* Cs2CrF5 (P4/mmm, No. 123): r2SCAN meta-GGA net magnetic moment 0.00 μB/atom
* TbCrO4 (I41/amd): r2SCAN meta-GGA (remark: 4f moments left out) net magnetic moment 0.17 μB/atom
* Ba3Ge2As4 (P21/c): r2SCAN+rVV10 net magnetic moment 0.00 μB/atom
* ordered ScSe0.5S0.5 (R-3m, No. 166): r2SCAN meta-GGA net magnetic moment 0.00 μB/atom
* KNa2 (P-3m1, No. 164): r2SCAN meta-GGA net magnetic moment 0.00 μB/atom
* MgHg2Te3 (Imm2): r2SCANh net magnetic moment 0.00 μB/atom
* Pb4Os6O19 (I23, No. 197): r2SCAN meta-GGA net magnetic moment 0.00 μB/atom
* FeCo6 (C2/m): r2SCAN meta-GGA net magnetic moment 2.05 μB/atom